We ran r2SCAN+rVV10 on a short-circuited RuAl(110)/Hf0.5Zr0.5O2(001)/RuAl(110) capacitor with a ferroelectric Pca2_1 film (8 cation planes thick, ordered alloy, CsCl-type RuAl strained to fit the film, abrupt single-domain model, polarization counted from cubic fluorite, with 1/2 O removed and 1/2 F added for each outermost cation at its top interface, polarized away from the top interface, at the interface that the polarization points away from) (remark: not checked against measurements) and found that its 2D density of Zr(film)···Ru(electrode) close contacts is 6.3 per nm², its minimum Zr(film)–Ru(electrode) interatomic distance d_min is 2.83 Å, its mean contact distance between the film's zirconium and the electrode's ruthenium atoms is 3.23 Å, its 2D density of Hf(film)···Ru(electrode) close contacts is 6.3 per nm², its minimum Hf(film)–Ru(electrode) interatomic distance d_min is 2.84 Å and its mean contact distance between the film's hafnium and the electrode's ruthenium atoms is 3.35 Å.